Within r2SCAN meta-GGA, BaIrZn2 (space group #63) is found to have a first-neighbor distance r(Ir–Zn) of 2.56 angstrom and a first-neighbor distance r(Ba–Ir) of 3.10 angstrom.